Simulation summary

- bare W(110), reaction BuCN → C5H8N* + H* (by C-H scission; BuCN = pentanenitrile), 1.13 nm² cell: r²SCAN+rVV10 C–H separation at the saddle point for the bond that breaks 1.59 Å, TS imaginary frequency (lower bound) 976 cm⁻¹, ZPE contribution to the energy of the transition state measured from the separated reactants -0.21 eV
- bare (0001) face of ruthenium, reaction benzotriazole → C6H4N3* + H* (by C-H scission), slab cell with a surface area of 1.01 nm²: r²SCAN+rVV10 C–H separation at the saddle point for the bond that breaks 1.55 Å, TS imaginary frequency (lower bound) 885 cm⁻¹